Computed values

the gas-phase dissociation SiCl2(CO)⁻ → SiCl2⁻ + CO was studied in ωB97M-V//ωB97X-D3(BJ) (remark: not checked against measurements), where its dissociation energy at 0 K equals 0.25 eV.
Within transition-state theory on r2SCAN-D4//PBE0-D3(BJ), the gas-phase reaction InH2(vinyl) → InH + C2H4 (remark: not checked against measurements) is found to have a log10 of the high-pressure rate constant in s⁻¹ (200 °C) of -8.9, a log10 of the high-pressure rate constant in s⁻¹ (300 °C) of -5.0 and a log10 of the high-pressure rate constant in s⁻¹ (400 °C) of -2.3.
Within transition-state theory on r2SCAN+rVV10, one H2O molecule in OSG network (SiCOH) of composition Si₂₂C₂₂O₃₃H₆₆ with as many CH3 groups as silicon atoms (remark: not checked against measurements; the glass is a bond-switching model; uncertain by an order of magnitude or more; a real film may be far more permeable; in some cells a lower path may be missing) is found to have a log10 of the permeability in mol/(m s Pa) (dilute gas, 200 °C, median over 5 cells) of -13.9 and a log10 of the permeability in mol/(m s Pa) (dilute gas, 400 °C, median over 5 cells) of -14.1.
Within r2SCAN-D4//ωB97X-D3(BJ), the gas-phase DEA channel NiCl(OH) + e⁻ → NiCl⁻ + OH (remark: not checked against measurements; a ground state's spin is unsure) is found to have a thermochemical threshold energy at 0 K of 2.46 eV.
Within PBEsol, Zn grain-boundary diffusion in fcc Cu along the Σ5 (310)[001] symmetric tilt boundary (remark: the same calculation in r2SCAN missed its lab check; may depend on the cell's width) is found to have a migration barrier of the Zn interstitial or interstitialcy (along [1-30]) of 0.83 eV.
a defect of charge +2 consisting of holes self-trapped as a peroxide in an amorphous oxide of indium, gallium and zinc in the atomic ratio 1:2:1 (within a few Å of an O site at EV, original bond distances 1.88 Å (Ga–O) and 1.95/2.00/2.08 Å (Zn–O)) was studied in r2SCAN (remark: a learned potential made the glass; not checked against measurements, and a related check on crystals missed; a single hole may be bound too weakly; one site in one model; includes a lasting rearrangement of the glass; a lower form of another sort isn't counted), where its transition level below conduction band (+2/+1) equals 1.28 eV and its transition level above valence band (+2/+1) equals 0.21 eV.
the first intermediate in the aqueous cleavage of the Si-O bond of Si(OH)3-OSiH3 (a cluster model of SiO2) by HF with HCl (3 further explicit waters, etchant at 1 mol/L, its parts already together, associative path; at this point: adduct) was studied in ωB97M-V/SMD//B3LYP-D4, where its Si-O Wiberg bond order (bond to the leaving group) equals 0.68, its intrinsic atomic orbital charge on the central Si equals 1.93 e, its intrinsic atomic orbital charge on the leaving O equals -1.02 e and its Si-F Wiberg bond order (new bond) equals 0.48.
Within PBEsol, MnP-type zirconium monotelluride (No. 62) (structure optimized with r2SCAN, axes chosen so that a > c > b) is found to have a product ρλ of resistivity and mean free path (constant mean free path, along a) of 39.6 ×10⁻¹⁶ Ω m², a product ρλ of resistivity and mean free path (constant mean free path, along b) of 29.4 ×10⁻¹⁶ Ω m², a product ρλ of resistivity and mean free path (constant mean free path, along c) of 43.6 ×10⁻¹⁶ Ω m² and a product ρλ of resistivity and mean free path (constant mean free path, from the conductivity's mean over directions) of 36.5 ×10⁻¹⁶ Ω m².
Within B3LYP-D4/C-PCM, the second TS in the Si-O bond-breaking reaction of the SiO₂ model cluster Si(OH)₃-OSi(OH)₃ with HF₂⁻(aq) (4 further explicit waters, etchant at 1 mol/L, associative path; at this point: Si-O breaks and H transfer) is found to have a Si-O distance (bond to the leaving group) of 1.926 Å and a magnitude of the imaginary frequency of 230 cm-1.
Within PBEsol + Boltzmann transport with a constant relaxation time, C14 HfAl₂ (geometry optimized at the r²SCAN level) (remark: the same calculation in r2SCAN missed its lab check on Hall coefficients for a constant mean free path; a component's sign depends on the scattering that is assumed) is found to have an ordinary weak-field Hall coefficient at 295 K (negative if electron-like) (field along a) of 7.42 ×10⁻¹⁰ m³/C, an ordinary weak-field Hall coefficient at 295 K (negative if electron-like) (field along c) of -10.2 ×10⁻¹⁰ m³/C and an ordinary weak-field Hall coefficient at 295 K (negative if electron-like) (averaged over directions) of 1.56 ×10⁻¹⁰ m³/C.
(CH₃)₃CN adlayer on the Si-terminated NbSi₂ (10-12) facet (1.53 nm² of surface per periodic cell) was studied in r2SCAN+rVV10//rev-vdW-DF2 (remark: not checked against measurements; the surface itself rearranges; at best metastable in rev-vdW-DF2; may be far too high, as forms that rebuild the surface were set aside), where its mean formation energy per adsorbate (5.2 per nm², against CH4(g), NH3(g) and H2(g)) equals 4.01 eV.
A Si atom (bonded to 1 O at 1.65 Å, 1 Cl at 2.08 Å and 2 Si at 2.29 to 2.31 Å; bonded to the added Cl; 0.8 Å into the Si from the Si/SiO2 interface at the channel's upper face) at a Si dangling bond (backed by two Si and one O) with added Cl (charge 0; 0.2 Å into the Si from the Si/SiO2 interface at the channel's upper face) in a stack of HfO₂-on-SiO₂ dielectric stack on the (001) surface of silicon was studied in r2SCAN ΔSCF on HSE06 geometries (remark: atoms' shifts narrowly missed their lab check; one small model of the interface; the frozen core made Si's shifts 12% too large in test molecules), where its core-level Si 2p binding-energy shift (relative to the mean line inside the Si without the defect) equals 1.72 eV.
a short-circuited Al(110)/Hf₀.₅Zr₀.₅O₂(001)/Al(110) capacitor with a polar Pca2_1 film (tFE = 8 cation layers, ordered alloy, Al (FCC) strained to match the FE, single domain, abrupt metal/FE interfaces, P = 0 for cubic fluorite) was studied in PBEsol on r2SCAN+rVV10 geometries (remark: not checked against measurements; the electrode is strained by up to 6.9%; an electrode reconstructed), where its out-of-plane electric field in the film (negative if it opposes the polarization) equals 1.6 MV/cm.
Within scalar-relativistic r2SCAN, an isolated neutral In–Pb atom pair (spin-polarized (unrestricted), lowest state found) is found to have a net number of unpaired spins (0.9 Å apart) of 1, a net number of unpaired spins (1 Å apart) of 1, a net number of unpaired spins (1.1 Å apart) of 1, a net number of unpaired spins (1.2 Å apart) of 1, a net number of unpaired spins (1.3 Å apart) of 1 and a net number of unpaired spins (1.4 Å apart) of 1.
Within transition-state theory on r2SCAN+rVV10, the reaction Si-O + H2O → Si-OH + H-O of one molecule with one Si-O bond in densified vitreous SiO₂ (a single typical 1.63 Å bond between the attacked Si (bound to 4 O) and the leaving O (bound to 2 Si, bond angle 131°)) (remark: not checked against measurements; the glass is a bond-switching model; other bonds change too; includes the molecule's move from another atom, where it may react more easily; the attacked bond doesn't fully break; no tunnelling or back reaction) is found to have a log10 of the prefactor in s⁻¹ (including the zero-point term, 25 °C) of 15.3, a log10 of the rate constant in s⁻¹ (once the molecule is beside the bond, 400 °C) of 1.0, a log10 of the prefactor in s⁻¹ (including the zero-point term, 400 °C) of 14.2, a log10 of the rate constant in s⁻¹ (once the molecule is beside the bond, 900 °C) of 6.4 and a log10 of the prefactor in s⁻¹ (including the zero-point term, 900 °C) of 14.0.
The reaction SiCl4(g) + H* → SiCl3* + HCl(g) (exchange with a surface group; the two bonds swap partners) at a surface Si atom at a step's edge on H-covered Si(001)-2×1 with unrebonded SB steps (4.73 nm² cell) was studied in r2SCAN+rVV10, where its length of the new Si-Si bond in the product equals 2.37 Å.
the aqueous cleavage of the Si-O bond of Si(OH)2F-OSiH3 (a cluster model of SiO2) by H3PO4 (3 further explicit waters, etchant at 1 mol/L, associative path) was studied in PBE0-D3(BJ)/SMD//B3LYP-D4 (remark: this method missed its lab check), where its Gibbs energy of the reactant complex relative to the separated reactants (25 °C) equals 9.1 kJ/mol, its Gibbs energy of the first transition state relative to the separated reactants (Si-O forms, 25 °C) equals 37.7 kJ/mol, its Gibbs energy of the intermediate relative to the separated reactants (adduct, 25 °C) equals 28.0 kJ/mol, its Gibbs energy of the second transition state relative to the separated reactants (Si-O breaks and H transfer, 25 °C) equals 65.3 kJ/mol and its Gibbs energy of the product complex relative to the separated reactants (25 °C) equals 15.0 kJ/mol.
Within r2SCAN ΔSCF, a complex of Zr substituting for Hf and an O vacancy (ZrHf–VO) in baddeleyite-type hafnia (charge +2, on the O site with 3 Hf at 2.04 to 2.14 Å, atom: Zr with 6 O at 2.03 to 2.21 Å, part of the defect) (remark: such values missed their lab check, which had only other elements) is found to have an initial-state part of the Zr 3d shift (relative to Zr on Hf's site at charge 0) of 0.60 eV.
An O atom (bonded to 3 In and 1 Zn; 3.86 Å from the defect) at interstitial H (charge -1; as H on metal; nearest metals In at 1.7 Å, In at 2.1 Å, In at 3.1 Å, Ga at 3.2 Å and Ga at 3.4 Å) in non-crystalline In–Ga–Zn oxide with [In]:[Ga]:[Zn] = 4:1:1 was studied in r2SCAN (remark: not checked against measurements; a learned potential made the glass; usually not the lowest form at this charge; without the cell's charged background, about 0.2 eV higher per unit of positive charge; with the core hole its sign may differ), where its initial-state O 1s binding-energy shift (relative to its element's mean in the defect-free film) equals -0.11 eV and its initial-state O 1s binding-energy shift (relative to the same atom without the defect) equals -0.15 eV.
Within RPBE, N₂ on clean NiSi(010) (Pnma setting, b the shortest axis) (undissociated, 0.89 molecules/nm²) (remark: not checked against measurements; the thin slab distorts; the surface is metastable, as it has a lower form) is found to have an adsorption energy (negative if bound) of -0.15 eV.
Within ωB97M-V//r2SCAN+rVV10, the reaction [C2H5O]* + Ru(EtCp)2 → EtCp* + [C2H5O]Ru(EtCp) (Ru(EtCp)2 = bis(ethylcyclopentadienyl)ruthenium) at a full inhibitor layer of ethanol (bound by EtOH + OH* → C2H5O* + H2O; 4.7 per nm²), less one molecule per cell, on amorphous Ta2O5 with 4.7 OH per nm² (1.27 nm² cell) (remark: not checked against measurements; one patch of a glass that a learned potential made; the slab has a lower form) is found to have a reaction energy (from the separated reactants to the separated products) of 2.64 eV.
gaseous Al(Me-amd)I2 (10 Pa in 100 Pa of N2, Me-amd: N,N'-dimethylacetamidinate) was studied in unimolecular rate theory on r2SCAN-D4//PBE0-D3(BJ) (remark: the same calculation in ωB97M-V missed its lab check on main-group rates), where its log10 of an upper bound on the total one-step unimolecular decomposition rate in s⁻¹ (100 °C) equals -20.0, its log10 of an upper bound on the total one-step unimolecular decomposition rate in s⁻¹ (200 °C) equals -12.8, its log10 of an upper bound on the total one-step unimolecular decomposition rate in s⁻¹ (300 °C) equals -8.2, its log10 of an upper bound on the total one-step unimolecular decomposition rate in s⁻¹ (400 °C) equals -4.9 and its temperature at which an upper bound on the total one-step unimolecular decomposition rate reaches 0.01 s⁻¹ equals 520 °C.
Within r2SCAN, the 13 O atoms (those within 4 Å of the defect) at an O vacancy (charge 0; the missing O was bonded to 2 In and 1 Ga; nearest metals In at 1.9 Å, In at 1.9 Å, Ga at 3.0 Å, In at 3.1 Å and Ga at 3.5 Å) in amorphous form of InGaZnO₄ (remark: not checked against measurements; a learned potential made the glass) is found to have a mean initial-state O 1s binding-energy shift (relative to the same atoms without the defect) of 0.01 eV.
Within r2SCAN-D4//ωB97X-D3(BJ), the gas-phase dissociative ionization e⁻ + AlH3(SMe2) → AlH2(SMe2) + H⁺ + 2 e⁻ (remark: not checked against measurements) is found to have a thermochemical threshold energy at 0 K of 17.07 eV.
Within optB88-vdW//rev-vdW-DF2, the reaction Ti(NH2)(Cp)* → Ti(Cp)* + NH2* on N/Ti-terminated TiN(100) (remark: this method puts whole depositions too far uphill) is found to have a reaction energy (each species adsorbed separately) of 1.67 eV.
The etch step Cl2(g) → Cl (held as an anion, near the surface but with no covalent bond to it) + Cl (on the site's own Ge and its neighbour Si), with the surface's Ge-Si (the named bond) parted (the first reaction of Cl2 near the Ge-Si dimer bond of (*Si)2(*SiCl)GeCl) on 2×1-reconstructed Si₀.₅Ge₀.₅(100) surface, one Cl per dimer atom (Si site with initial d(Si–Cl) = 2.04 Å and d(Si–Ge) = 2.38, 2.39, 2.46 Å, 1.22 nm² supercell) was studied in transition-state theory on rev-vdW-DF2//r2SCAN+rVV10 (remark: r2SCAN+rVV10 missed its lab check on barriers; another bond may react more easily; one random arrangement of the alloy), where its log10 of the rate of crossing the barrier in s⁻¹ (from the gas at 1 Torr, per free site, 25 °C) equals -2.7, its log10 of the rate of crossing the barrier in s⁻¹ (from the gas at 1 Torr, per free site, 250 °C) equals -0.5, its log10 of the rate of crossing the barrier in s⁻¹ (from the gas at 1 Torr, per free site, 600 °C) equals 0.8, its log10 of the rate constant of crossing the barrier in s⁻¹ (from the adsorbed state, 25 °C) equals 4.3 and its log10 of the rate constant of crossing the barrier in s⁻¹ (from the adsorbed state, 250 °C) equals 7.5.
the formation of 2 H* from H₂* on Rh(111) carrying 2.5 EtCp groups/nm² (1.57 nm² of surface per periodic cell) was studied in r2SCAN+rVV10//rev-vdW-DF2 (remark: the same calculation in rev-vdW-DF2 missed its lab check on clean surfaces' barriers; an adsorbed state may be short-lived; it may split as it lands; the slab's lower magnetic state isn't used; the top lies below the separated reactants or products), where its activation barrier from the adsorbed reactant equals -0.17 eV.
polar orthorhombic (Pca21) Hf0.5Zr0.5O2 with Ba on 3.12% of the cation sites and compensating vacancies on 1.56% of the O sites ((001) film at -2% biaxial strain, one quasi-random Zr16Hf15BaO63 cell, single domain, axis 1 the long one and 3 along the polarization as counted from fluorite) was studied in r2SCAN (remark: not checked against measurements; functionals disagree widely), where its piezoelectric constant e33 equals -0.75 C/m².
the [Cr(OH)₄(H₂O)₂]⁻ anion in water (octahedrally coordinated, quartet spin state) was studied in B3LYP-D4/C-PCM with no outer waters, where its shortest bond length from Cr to hydroxide equals 1.934 Å, its longest bond length from Cr to hydroxide equals 1.967 Å and its bond length from Cr to water equals 2.174 Å.
Within r2SCAN, an O atom (bonded to 1 In, 1 Ga and 2 Zn; 2.94 Å from the defect) at an O vacancy holding two H (charge 0; as two H on metals; the missing O was bonded to 1 Ga and 2 Zn; nearest metals Zn at 1.8 Å, Zn at 1.9 Å, Ga at 2.4 Å, Zn at 3.3 Å and Ga at 3.3 Å) in non-crystalline In–Ga–Zn oxide with [In]:[Ga]:[Zn] = 1:1:4 (remark: such values missed their lab check; a learned potential made the glass) is found to have a quadrupole coupling C_Q of ¹⁷O of -3.61 MHz and a field-gradient asymmetry η of 0.88.
an isolated neutral Zn–Sn atom pair (pair energy minus the sum of the isolated-atom energies, lowest state found) was studied in scalar-relativistic Hartree-Fock (remark: not checked against measurements), where its interaction energy (0.7 Å apart) equals 699.3 eV, its interaction energy (0.8 Å apart) equals 432.6 eV, its interaction energy (0.9 Å apart) equals 275.9 eV, its interaction energy (1 Å apart) equals 172.5 eV, its interaction energy (1.1 Å apart) equals 107.7 eV and its interaction energy (1.2 Å apart) equals 68.58 eV.
CCHCHCCHC adsorbed on Ru(10-11) was studied in r2SCAN+rVV10//rev-vdW-DF2 (remark: the same calculation in rev-vdW-DF2 missed its lab check), where its formation energy (against CH4(g) and H2(g)) equals 4.91 eV.